Simulation summary

Within r2SCAN, HgCd3Se2Te2 (Cmm2) is found to have a formation energy per atom of -0.5 eV per atom.

Within r2SCAN, the niobium carbide Nb3C2 (P4/mbm) is found to have a formation energy per atom of -0.3 eV per atom.

ZrGe5N8 (R-3m) was studied in PBEsol (remark: doubtful: two programs disagree under PBEsol), where its formation energy per atom equals -0.2 eV per atom.

Within PBEsol, Ag6TeO6 (R-3) (remark: doubtful: two programs disagree under PBEsol) is found to have a formation energy per atom of -0.4 eV per atom.

Within revTPSS, CaSnP2O8 (C2/m) (remark: doubtful: it includes the strain energy of another functional's geometry) is found to have a formation energy per atom of -2.3 eV per atom.

the lanthanum copper silicide La2Cu3Si (Pmm2) was studied in AM05, where its formation energy per atom equals -0.3 eV per atom.

Within r²SCAN+rVV10, Hf3SSeTe4 (P3m1) is found to have a formation energy per atom of -1.2 eV per atom.

LiBaOH (P4/nmm) was studied in LDA, where its formation energy per atom equals -1.7 eV per atom.

Within r2SCAN, the copper indium gallium oxide Cu2InGaO4 (P2/m) is found to have a formation energy per atom of -1.4 eV per atom.

Within LDA, the silver zinc scandium selenide AgZnScSe3 (Cm) is found to have a formation energy per atom of -0.8 eV per atom.

Within PBEsol, the cobalt tantalum oxide CoTaO3 (R-3) is found to have a formation energy per atom of -1.9 eV per atom.

Within PET-OMAD-S (machine-learned potential), Ag2ZnPbS2Te2 (Fmm2) is found to have a formation energy per atom of -0.2 eV per atom.

Within r²SCAN+SOC, Na3Ca3AsSb2 (P-62m) is found to have a formation energy per atom of -1.0 eV per atom.

the calcium lanthanum selenide CaLaSe2 (P4/mmm) was studied in HSE06 (remark: doubtful: it includes the strain energy of another functional's geometry), where its formation energy per atom equals -2.2 eV per atom.

VPt3Zn2 (P4/mmm) was studied in r2SCAN, where its formation energy per atom equals -0.6 eV per atom.

Within r²SCAN+rVV10, intermetallic Ta2NbRh9 (P-3m1) is found to have a formation energy per atom of -0.6 eV per atom.